First-principles data

crystal  symmetry  case  method  remark  result
alpha-quartz SiO2  P3221  interstitial Pd  DFT-HSE06  a lower state may be missing; less sure for a partly filled d or f shell; a charge may not be stable; the host's gap may be too narrow; this method missed its lab check  transition level above valence band (0/-1) 6.83 eV; transition level below conduction band (0/-1) 0.99 eV; transition level above valence band (-1/-2) 6.99 eV; transition level below conduction band (-1/-2) 0.83 eV
bare (110) face of tungsten  -  reaction Hthd → C11H19O2* + H* (in which further bonds part too; Hthd = 2,2,6,6-tetramethyl-3,5-heptanedione (enol)), supercell area of 1.48 nm²  r²SCAN+rVV10  -  C-H distance at the transition state (a bond that the reaction breaks) 1.53 Å; lower bound on the transition state's imaginary frequency 1113 cm-1; zero-point correction to the transition-state energy (relative to the separated reactants) -0.29 eV
H-saturated Si0.5Ge0.5(100)-(2×1) with one H per dimerized surface atom  -  band of the bend of SiH bonded to three Ge (2 modes per cell) at the reacting site before the step Si-H* + SiMe3(NMe2) → Si-SiMe3* + HNMe2, simulation cell of 1.2 nm²  rev-vdW-DF2  not checked against measurements; one random arrangement of the alloy  infrared intensity (per cell, field normal to the surface) 0.3 km/mol
amorphous In-Ga-Zn oxide (In:Ga:Zn = 10:1:1)  -  In atom (bonded to 6 O; to 5 O without the defect; 2.80 Å from the defect) at interstitial H (charge -1; as a hydroxyl; nearest metals Ga at 2.4 Å, In at 2.8 Å, In at 3.0 Å, In at 3.1 Å and In at 3.1 Å)  DFT-r2SCAN  not checked against measurements; a learned potential made the glass; metals trap two of the electrons, and in HSE06 such forms are almost never as stable as charge +1; includes a lasting rearrangement of the glass; without the cell's charged background, about 0.2 eV higher per unit of positive charge; with the core hole its sign may differ  initial-state In 1s binding-energy shift (relative to its element's mean in the defect-free film) -0.06 eV; initial-state In 1s binding-energy shift (relative to the same atom without the defect) -0.16 eV
amorphous Al2O3 sandwiched between TiN(001) electrodes with 5.2 additional O atoms/nm²  -  O atom (bonded to 5 Ti at 2.06 to 2.27 Å; 0.1 Å from the defect's centre; in the electrode's outer plane) at an N vacancy (in the electrode's outer plane) in a stack  PBEsol ΔSCF on r²SCAN geometries  atoms' shifts narrowly missed their lab check; one small model of the interface; the stack has a lower, rebuilt form; includes a wider rearrangement of the stack; atoms move off their sites; the oxide's binding energies are probably too high  core-level O 1s binding energy (from the Fermi level, calibrated to one measured line) 530.69 eV
anatase TiO2 with 7 Ti replaced by Ge in a supercell of 8 formula units  -  stress-free P-42m structure, one SQS configuration  r²SCAN+rVV10  not checked against measurements  mean bond length of Ge 1.887 Å; effective coordination number of Ge 6; mean bond length of Ti 1.934 Å; effective coordination number of Ti 6
beta-Si3N4  P63/m  vacancy of N, charge 0, spin 1/2, on the N site with 3 Si at a mean 1.73 Å, about Cs symmetry, nucleus: Si with 3 N at 1.75 to 1.77 Å, 2.99 Å from the atom with the most spin  DFT-HSE06  the isotropic part lacks core polarization  principal ²⁹Si hyperfine value (smallest in size) -63.3 MHz; principal ²⁹Si hyperfine value (middle in size) -68.9 MHz; principal ²⁹Si hyperfine value (largest in size) -95.2 MHz
gaseous IrCl(CO)  -  name: carbonylchloroiridium  ωB97M-V without VV10//ωB97X-D3(BJ)  not checked against measurements  mean static electronic polarizability 10.2 Å³